Calculated properties

crystal, case, theory, remark, result
"H_i near the SiO2/GaN interface, both polar faces of GaN", "1.6 Å into the amorphous SiO2 from interface 1, the Ga face, (0001), of GaN against SiO2, bonded to 1 O at charge +1, bonded to 1 Ga at charge -1", TASK, "one site in one model; a metastable level in HSE06; the H stays a proton, with its electrons on the stack's own atoms; the same calculation in HSE06 missed its lab check", thermodynamic charge-state transition energy (+1/0) from the valence band top of GaN 2.43 eV; thermodynamic charge-state transition energy (0/-1) from the valence band top of GaN 1.11 eV
V_Ga near the interface of Al2O3 with the (0001) face of GaN, "Al2O3/GaN interface 1, gallium-polar (0001) orientation of the GaN, 3.4 Å into the GaN", TASK, one site in one model; a metastable level in HSE06; the defect moves or rebonds away from this site; includes a wider rearrangement of the stack; the same calculation in HSE06 missed its lab check, thermodynamic charge-state transition energy (+2/+1) from the valence band top of GaN 2.51 eV; thermodynamic charge-state transition energy (+1/0) from the valence band top of GaN 0.49 eV
O on N's site with added H near the interface of Si3N4 on the polar faces of GaN, "Si3N4/GaN interface 2, nitrogen-polar (000-1) orientation of the GaN, 6.0 Å into the GaN", HSE06 hybrid DFT, one site in one model; a metastable level; this method missed its lab check, thermodynamic charge-state transition energy (+1/0) from the valence band top of GaN 1.27 eV
"near-interface V_Ga, fully strained (pseudomorphic) Al0.25Ga0.75N on GaN(0001)", "3.5-Å depth in Al0.25Ga0.75N relative to interface 2, where Al0.25Ga0.75N meets the (000-1) N-face of GaN, 4 bonds to N", r2SCAN meta-GGA, one site in one model; the same calculation in HSE06 missed its lab check, thermodynamic charge-state transition energy (0/-1) from the valence band top of GaN 0.88 eV; thermodynamic charge-state transition energy (-1/-2) from the valence band top of GaN 1.25 eV; thermodynamic charge-state transition energy (-2/-3) from the valence band top of GaN 1.63 eV
nitrogen-vacancy–oxygen complex near the interface of HfO2-capped GaN(0001), "HfO2/GaN interface 1, gallium-polar (0001) orientation of the GaN, 1.5 Å into the GaN", TASK, one site in one model; a metastable level in HSE06; its depth differs with its charge; the same calculation in HSE06 missed its lab check, thermodynamic charge-state transition energy (0/-1) from the valence band top of GaN 2.51 eV
oxygen-vacancy–nitrogen complex near the interface of Al2SiO5-capped GaN(0001), "0.8 Å into amorphous Al2SiO5 from interface 1 (Ga face, (0001), of GaN)", HSE06 hybrid DFT, one site in one model; this method missed its lab check, thermodynamic charge-state transition energy (+2/0) from the valence band top of GaN 1.26 eV; thermodynamic charge-state transition energy (0/-1) from the valence band top of GaN 2.15 eV
Al vacancy near the interface of Al0.5Ga0.5N strained in-plane to the GaN(0001) lattice, "6.0-Å depth in Al0.5Ga0.5N relative to interface 2, where Al0.5Ga0.5N meets the (000-1) N-face of GaN, 4 bonds to N", HSE06 hybrid DFT, one site in one model; a metastable level; the defect moves or rebonds away from this site; not converged with the cell's size; this method missed its lab check, "thermodynamic charge-state transition energy (+3/+2) from the valence band top of GaN 0.89 eV; EC − Et (+3/+2, GaN) 2.32 eV; thermodynamic charge-state transition energy (+3/+2) from the valence band top of Al0.5Ga0.5N 1.36 eV; EC − Et (+3/+2, Al0.5Ga0.5N) 2.79 eV"